DFT results

| Crystal | Symmetry | Functional | Remark | Result |
|---|---|---|---|---|
| CaGeSeO₆ | P312 | GGA-PBEsol | - | lowest zone-center optical phonon frequency (negative if imaginary) 185.1 cm⁻¹; relative permittivity εr (electronic contribution, averaged over directions) 3.693; zero-frequency electronic refractive index (directional average) 1.922; refractive index difference ne − no -0.197 |
| ordered Rb₂S₀.₅Te₀.₅ | R3̄m | HSE06 | doubtful | directionally averaged hole effective mass (harmonic mean) 2.547 mₑ |